Simulation summary

crystal & case & functional & remark & result \\
\hline
Si-terminated bare CoSi$_{2}$(111) surface (outermost trilayer Si-Co-Si) & surface Co atom (bonded to 6 Si, and to Cl and W of the adsorbate; 0.5 Å below the adsorbate-free surface's top heavy atom) beside reacted WOCl4 (split into Cl2OW (on Co and Si), Cl (on Si) and Cl (on Co and Si)), adsorbed at an areal density of 0.91/nm² & PBEsol ΔSCF on r²SCAN+rVV10 geometries & its lab check passed, but had no case like this; other products may be lower & XPS chemical shift of Co 2p3/2 from the substrate component -0.29 eV \\
bare Co(0001) slab & surface Co atom (bonded to 9 Co, and to Ga of the adsorbate; level with the adsorbate-free surface's top heavy atom; one of 3 alike) beside the adsorbed product of the step GaMe3 → GaMe2* + Me*, adsorbed at an areal density of 1.19/nm² & r²SCAN ΔSCF on r²SCAN+rVV10 geometries & its lab check passed, but had no case like this; the product may have lower forms; about the mean of a spin-split line & XPS chemical shift of Co 2p3/2 from the substrate component -0.04 eV; initial-state part of BE(Co 2p3/2) − BE(substrate Co 2p3/2) -0.10 eV; final-state contribution to the Co 2p3/2 core-level shift relative to the substrate peak 0.06 eV \\
bare Cu(111) slab & Co atom (in C11H10Co2O5; bonded to 4 C, and to 3 Cu of the surface) of the adsorbed product of the step CCTBA → CO* + C11H10Co2O5* (CCTBA dissociates at its Co-C bond), adsorbed at an areal density of 1.14/nm² & r²SCAN ΔSCF on r²SCAN+rVV10 geometries & not checked against measurements; the product may have lower forms; less sure for a transition metal in a compound & core-level Co 2p3/2 binding-energy shift (relative to Co bonded to 5 C and Co in gaseous CCTBA, after adding the adsorbate-free surface's work function) -2.73 eV; initial-state part of the Co 2p3/2 shift (relative to Co bonded to 5 C and Co in gaseous CCTBA, after adding the adsorbate-free surface's work function) -0.52 eV; final-state (screening) part of the Co 2p3/2 shift (relative to Co bonded to 5 C and Co in gaseous CCTBA, after adding the adsorbate-free surface's work function) -2.21 eV \\